Calculated properties

the reaction MoH2Cp2* → MoH2(cyclo[CCHCHCHCH])(Cp)* + H* on Mo(110) precovered with 4.6 NH per nm², 1.75 nm² cell / r2SCAN+rVV10//rev-vdW-DF2 (remark: the same calculation in rev-vdW-DF2 missed its lab check on clean surfaces' barriers; the barrier may be too high, as the path starts above the reactants' lowest state) / energy of the transition state relative to the gas-phase reactant: -3.01 eV
non-crystalline Ga-Zn oxide of metal composition Ga:Zn = 5:1, O atom (bonded to 2 Ga and 1 Zn; 3.20 Å from the defect) (the higher in coupling of 2 such) at an O vacancy (charge 0; the missing O was bonded to 2 Ga and 1 Zn; nearest metals Zn at 1.6 Å, Ga at 1.7 Å, Ga at 1.7 Å, Ga at 3.2 Å and Ga at 3.7 Å) / HSE06 on r2SCAN geometries (remark: such values missed their lab check; a learned potential made the glass) / quadrupole coupling C_Q of ¹⁷O: 5.21 MHz
(101) surface of α-cristobalite SiO₂ with a single-silanol density of 4.9 nm⁻², etch step (*O)SnF3 + HF(g) + H2O(g) → *OH + H2O(g) + SnF4(g) (HF breaking the last Sn-O back bond, with H2O as the proton's relay; once the site has reacted with 2 HF; Sn in place of the reacting Si atom; the site also has a dative bond to *OH), 1.63 nm² cell / RPBE//r2SCAN+rVV10 (remark: r2SCAN+rVV10 missed its lab check on barriers; a barrierless path may exist; a higher saddle may lie on the way; other bonds change too; the saddle covers only a later part of the step; the saddle covers only part of the step) / reverse barrier (from the adsorbed products): 1.00 eV
clean Si(001)-2×1 terminated by a monolayer of As, reaction Te (adatom) + As (top layer) → Te (top layer) + As (adatom) (incorporation of an adatom), 2.36 nm² cell / RPBE//r2SCAN+rVV10 (remark: not checked against measurements) / incorporation energy (negative if favourable): 0.87 eV
gas-phase Si₂H₆ oxidative addition to Rh(Me-amd)(CO)₂ (product Rh(Me-amd)(SiH₃)₂(CO)₂), Me-amd: N,N'-dimethylacetamidinate / ωB97X-D3(BJ) / Hirshfeld charge on the Rh in the first reactant: 0.22 e / Si-Si distance (reacting bond in the second reactant): 2.33 Å / Si-Si Mayer bond order (reacting bond in the second reactant): 0.95 / Hirshfeld charge on the Si at the reaction site in the second reactant: 0.2 e
CoSi (P213), Cl migration by the interstitial mechanism, under 1 bar each of HCl and H2, as if the solution stayed dilute and no compound formed / PBEsol + harmonic transition-state theory on rescaled r2SCAN geometries and vibrations (remark: not checked against measurements; the small cell strains the interstitial, raising its energy; the small cell strains the saddle, raising its energy; one saddle of the network is mostly a move of host atoms, with an assumed prefactor; an unconverged hop may be higher; a lower path may have been missed) / log10 of the permeability in atoms/(m s) (100 °C): -116.9 / log10 of the permeability in atoms/(m s) (400 °C): -57.6 / log10 of the permeability in atoms/(m s) (800 °C): -30.0
W–O bond cleavage in WO₂(OH)-OWO₂OH (a cluster model of WO₃) by H₃PO₄ in aqueous solution, 6 further explicit waters, etchant at 1 mol/L, a path on which the metal first binds the new group / LC-ωPBE-D3(BJ)/SMD//B3LYP-D4 (remark: this method missed its lab check; the vibrations don't confirm a saddle; the metal has fewer neighbors than in many solids, so may react far more easily than its film; the metal may hold too few waters; ωB97M-V's barriers on metals are below measured ones; forms with a further bridge, which can be much lower, were left out) / Gibbs energy barrier at 25 °C (largest rise from the reactants or any minimum reached first): 38.7 kJ/mol / log10 of the Eyring rate per bond in s⁻¹ (25 °C, 1 mol/L of etchant): 6.0
SiH4 adsorbed on Si-terminated tetragonal WSi2(112) precovered with 4.0 N(CH3)2 per nm², 1.24 nm² cell / r2SCAN+rVV10//rev-vdW-DF2 (remark: the same calculation in rev-vdW-DF2 missed its lab check on clean surfaces) / adsorption energy (negative if bound): -0.25 eV / change in adsorption energy from the clean surface (positive if weaker): -0.02 eV
cubic yttrium sesquioxide, H-Zr pair (Hᵢ–Zr_Y), charge -1, C1 symmetry / PBEsol at r2SCAN's lattice / mean distance from H to 4 Y neighbours (for the defect's H): 2.309 Å
reaction Ru(dmbd)(CO)3* → Ru(dmbd)(CO)2* + CO* on Al-terminated RuAl(100) precovered with 6.2 CH3 per nm², 1.61 nm² cell, dmbd: 2,3-dimethylbutadiene / r2SCAN+rVV10//rev-vdW-DF2 (remark: the same calculation in rev-vdW-DF2 missed its lab check on clean surfaces' barriers; the barrier may be too high, as the path starts above the reactants' lowest state; a lower path may have been missed; DFT didn't follow the whole path) / activation barrier from the adsorbed reactant: 1.27 eV / energy of the transition state relative to the gas-phase reactant: 0.43 eV
hexagonal tantalum disilicide (P6₂22), unsupported nanowire of diameter 0.45 nm with its axis along [101̄0], made, 9 atoms per repeat, as Ta3Si6, 300 K, current along the wire / PBEsol + non-self-consistent spin-orbit coupling on rescaled r2SCAN geometries (remark: not checked against measurements; partly reconstructed from the ideal cut) / ballistic conductance: 1.90 G₀ / ballistic conductance per cross-sectional area: 0.945 ×10¹⁵ S/m² / ratio to the bulk's ballistic conductance per area: 2.63 / ratio to the bulk's conductivity (at the same constant relaxation time): 2.76
one Y atom on free-standing monolayer 1H-MoSe2 with a vacancy of one Mo and three of its Se neighbours (cut from the upper face), where it lands from above, in a periodic sheet of 77 atoms / r2SCAN+rVV10 / highest filled level relative to the vacuum (on the atom's side): -5.23 eV / lowest empty level relative to the vacuum (on the atom's side): -4.82 eV
gaseous ZrCl2Br2, name: dibromodichlorozirconium / G0W0@ωB97X-D3(BJ)//ωB97X-D3(BJ) (remark: not checked against measurements) / binding energy of occupied level 7 (counted from the highest, with levels of like energy grouped): 12.9 eV / binding energy of occupied level 8 (counted from the highest, with levels of like energy grouped): 13.6 eV / binding energy of occupied level 9 (counted from the highest, with levels of like energy grouped): 23.9 eV / binding energy of occupied level 10 (counted from the highest, with levels of like energy grouped): 24.8 eV / binding energy of occupied level 11 (counted from the highest, with levels of like energy grouped): 38.9 eV
ordered Hf₀.₅Zr₀.₅O₂ (Pc), C incorporated on the O sublattice (C_O), on the O site with 2 Hf + 2 Zr neighbours at a mean 2.19 Å, net spin 1 μB at charge -1 and 0 μB at charge -2 / r2SCAN meta-GGA (remark: one charge is never the lowest (negative U); the host also self-traps holes; such energies were too low in their lab check) / vertical emission energy if radiative (hole capture at charge -2): 1.28 eV / vertical photoionization energy (hole release from charge -1): 3.19 eV
alpha-Al2O3 (R-3c), Cl on O's site next to F on O's site, charge -1, spin 1/2, about C1 symmetry, nucleus: Al with 5 O at 1.83 to 2.14 Å, 2.48 Å from the atom with the most spin / HSE06 hybrid DFT (remark: this charge is never the stable one; the isotropic part lacks core polarization) / principal ²⁷Al hyperfine value (smallest in size): 395 MHz / principal ²⁷Al hyperfine value (middle in size): 396 MHz / principal ²⁷Al hyperfine value (largest in size): 446 MHz
orthorhombic Hf₀.₅Zr₀.₅O₂ capacitor with TiN(111) electrodes and an excess of 5.6 oxygen atoms per nm², N atom (bonded to 5 Ti at 1.98 to 2.12 Å; 2.2 Å from the defect's centre; 1.0 Å into the electrode from the electrode's outer plane that the polarization points towards) at a Ti vacancy (2.3 Å into the electrode from the electrode's outer plane that the polarization points towards) in a stack / PBEsol ΔSCF on r2SCAN geometries (remark: atoms' shifts narrowly missed their lab check; one small model of the interface; the oxide has a head-to-head domain wall) / core-level N 1s binding-energy shift (relative to the same atom without the defect): -0.62 eV / initial-state part of the N 1s shift (relative to the same atom without the defect): -0.56 eV / final-state (screening) part of the N 1s shift (relative to the same atom without the defect): -0.06 eV
non-crystalline In-Ga oxide of metal composition In:Ga = 2:1, Ga atom (bonded to 4 O; 2.84 Å from the defect) at an O vacancy holding two H (charge +2; as one H on metal and a hydroxyl; the missing O was bonded to 1 In and 2 Ga; nearest metals Ga at 1.8 Å, Ga at 2.0 Å, In at 2.6 Å, In at 3.3 Å and In at 3.3 Å) / r2SCAN meta-GGA (remark: such values missed their lab check; a learned potential made the glass; includes a lasting rearrangement of the glass) / quadrupole coupling C_Q of ⁷¹Ga: 14.9 MHz / field-gradient asymmetry η: 0.18
non-crystalline In-Ga oxide of metal composition In:Ga = 1:5, O atom (of a hydroxyl; neighbours Ga at 1.90 Å (which has 4 O), In at 2.27 Å (6 O), In at 2.35 Å (6 O); H at 0.972 Å; 0.97 Å from the defect) at interstitial H (charge +1; as a hydroxyl; nearest metals Ga at 2.3 Å, In at 2.6 Å, Ga at 2.7 Å, In at 2.9 Å and In at 2.9 Å), 1 eV broadening, energy scale calibrated to ZnO's measured peak / r2SCAN with a full core hole (remark: not checked against measurements; a learned potential made the glass) / peak cross-section of the O K-edge absorption (1st of 4 peaks): 1.35 Mb / peak cross-section of the O K-edge absorption (2nd of 4 peaks): 0.89 Mb / peak cross-section of the O K-edge absorption (3rd of 4 peaks): 0.82 Mb / peak cross-section of the O K-edge absorption (4th of 4 peaks): 0.44 Mb
wurtzite aluminium nitride (P6₃mc), vacancy-Y pair (V_N–Y_Al), charge -2, spin 1/2, about Cs symmetry, nucleus: N with 4 Al at 1.86 to 1.94 Å, 4.19 Å from the atom with the most spin, mean of 2 alike / PBEsol on HSE06 geometries / isotropic ¹⁴N hyperfine coupling a: 5.07 MHz / axial ¹⁴N hyperfine coupling b (A∥ = a + 2b): 0.71 MHz / quadrupole coupling eQVzz/h of ¹⁴N: -0.26 MHz / net spin on the atom (in its Voronoi cell): 0.015 electrons
amorphous InGaZnO_x (In/Ga/Zn molar ratio 5/1/6), H that isn't a hydroxyl's at an O vacancy holding one H (charge 0; with one electron trapped on metals) / r2SCAN meta-GGA (remark: not checked against measurements; a learned potential made the glass; such forms are almost never the stable ones; most sites may ionize in a larger cell; some sites aren't minima in HSE06; some sites have a separate and much higher structure than the next lower charge's) / isotropic ¹H hyperfine coupling (mean over 14 sites): 82 MHz / isotropic ¹H hyperfine coupling (lowest of 14 sites): 11 MHz / isotropic ¹H hyperfine coupling (highest of 14 sites): 324 MHz / scatter (1σ) of the isotropic ¹H hyperfine coupling (over 14 sites): 79 MHz / isotropic ¹H hyperfine coupling (mean over the 3 sites where it's bonded to 1 In and 1 Zn): 66 MHz / isotropic ¹H hyperfine coupling (mean over the 3 sites where it's bonded to 2 Zn): 65 MHz
cubic iron monoaluminide (111) (Pm3̄m), 16.4 Å slab, relaxed in the 1×1 cell, cut between atomic planes 0.82 Å apart, with Fe outermost on one side and Al on the other, on the side cut with Fe outermost, for the Al atom 2.29 Å below the outermost atom / r2SCAN meta-GGA (remark: a lower, probably false magnetic state was set aside) / outward displacement from the bulk site: -0.09 Å / lateral displacement from the bulk site: 0.00 Å / Bader charge: 1.96 e / shortest Al-Fe distance: 2.292 Å
4H-carborundum, defect pair of vanadium incorporated on the Si sublattice and Ga incorporated on the Si sublattice, on the hexagonal site of Si and the quasi-cubic site of Si, net spin 0 μB at charge 0 and 1 μB at charge -1 / r2SCAN meta-GGA / mass-weighted displacement ΔQ between the charge states (0/-1): 0.60 amu^½ Å / largest displacement of an atom between the charge states (0/-1): 0.06 Å
CH₂OH adsorbed on CO-precovered Ir(211) with 9.1 CO per nm², 1.09 nm² cell / RPBE//rev-vdW-DF2 (remark: the same calculation in rev-vdW-DF2 missed its lab check on clean surfaces; the layer rearranges into a higher form than its reference, and a lower one may exist) / formation energy (against CH4(g), H2O(g) and H2(g)): 2.69 eV
non-crystalline Ga-Zn oxide of metal composition Ga:Zn = 2:1, Ga atom (bonded to 4 O; 3.27 Å from the defect) at an O vacancy (charge +2; the missing O was bonded to 3 Ga; nearest metals Ga at 1.7 Å, Ga at 1.9 Å, Ga at 2.5 Å, Ga at 3.3 Å and Zn at 3.3 Å) / r2SCAN meta-GGA (remark: not checked against measurements; a learned potential made the glass; includes a lasting rearrangement of the glass; without the cell's charged background, about 0.2 eV higher per unit of positive charge; with the core hole its sign may differ) / initial-state Ga 1s binding-energy shift (relative to its element's mean in the defect-free film): 0.58 eV / initial-state Ga 1s binding-energy shift (relative to the same atom without the defect): 0.48 eV
near-interface N_O in an a-Al₂O₃/a-In₃GaZn₂O₈ stack, 2.4 Å into the amorphous In3GaZn2O8 from interface 1, at a site bonded to 2 Ga + 1 Zn, Fermi level at the VBM of amorphous In3GaZn2O8, against N2 molecules and O2 molecules / r2SCAN meta-GGA (remark: one site in one model; includes a wider rearrangement of the stack; not converged with the cell's size; not checked against measurements) / formation energy (charge +3): 1.75 eV / formation energy (charge +1): 4.13 eV
V_N + H near the Al₂SiO₅/GaN(0001) interface, 0.8 Å into the GaN from interface 2, the N face, (000-1), of GaN against Al2SiO5 / HSE06 hybrid DFT (remark: one site in one model; the passivant doesn't stay bonded at the defect; includes a wider rearrangement of the stack; its depth differs with its charge; this method missed its lab check) / transition level above valence band of GaN (+4/+2): 0.59 eV / transition level above valence band of GaN (+2/0): 2.40 eV
a-Nb₂O₅, one Kr atom, at one cell's lowest site, centred 2.71 Å from the nearest atom of the undisturbed glass, closest contact Kr to O 2.90 Å / rev-vdW-DF2 on r2SCAN+rVV10 geometries (remark: not checked against measurements; a learned potential made the glass) / solution energy (from the free gas, negative if bound): 0.40 eV
anatase TiO2 with 2 Nd for Ti and 1 O vacancy in 16 formula units, lowest arrangement found, stress-free, space group P1, the ideal anatase cell's axes a ≤ b / r2SCAN+rVV10 (remark: not checked against measurements; the anatase cell is partly reconstructed; an anion lies between two sites, so this means little; functionals give different space groups; includes local shifts around the defects) / mean polar displacement of Ti along a: 0.005 Å / mean polar displacement of Ti along b: 0.019 Å / mean polar displacement of Ti along c: 0.036 Å
rocksalt lead monoselenide (Fm3̄m), Ge incorporated on the Se sublattice (Ge_Se), with the pure elements as reservoirs / rev-vdW-DF2 with HSE06 band edges (remark: not checked against measurements) / formation energy with Fermi level in mid gap: 2.44 eV / most stable charge with Fermi level in mid gap: -2 e
amorphous InGaZnO₄ with a low mass density of 5.24 g cm⁻³, H atom (neighbours Ga at 1.62 Å (which has 3 O), Zn at 1.81 Å (3 O); nearest O at 2.68 and 2.83 Å) at an O vacancy holding one H (charge 0; as H on metal; the missing O was bonded to 2 Ga and 1 Zn; nearest metals Zn at 1.8 Å, Ga at 2.0 Å, Ga at 2.8 Å, Ga at 3.7 Å and Ga at 4.0 Å) / r2SCAN meta-GGA (remark: not checked against measurements; a learned potential made the glass; this form is never the stable one in HSE06) / isotropic ¹H hyperfine coupling: 6.4 MHz / principal ¹H hyperfine value (smallest in size): 5.4 MHz / principal ¹H hyperfine value (middle in size): 5.6 MHz / principal ¹H hyperfine value (largest in size): 8.2 MHz
diamond cubic elemental silicon (Fd3̄m), Li-Au pair (Liᵢ–Au_Si), net spin 2 μB at charge 0 and 1 μB at charge -1 / HSE06 hybrid DFT (remark: the spin is unsure; the carrier changes its orbital on the way; such barriers missed their lab check, and real ones can be far lower) / Marcus capture barrier (electron capture at charge 0): 0.21 eV / Marcus capture barrier (hole capture at charge -1): 0.91 eV
cubic carbon (Fd3̄m), S-O pair (S_C–O_C), in its lowest form at each charge / DD-r2SCAN / relaxation volume (charge +2, Fermi level at the valence band top): 10.2 Å³ / relaxation volume (charge +2, Fermi level at the conduction band bottom): 11.9 Å³ / slope of the formation energy with tensile biaxial strain in the (001) plane (charge +2, Fermi level at the valence band top): -531 meV/% / slope of the formation energy with tensile strain under uniaxial stress along [110] (charge +2, Fermi level at the valence band top, minimum over orientations): -361 meV/% / slope of the formation energy with tensile strain under uniaxial stress along [110] (charge +2, Fermi level at the valence band top, maximum over orientations): -164 meV/%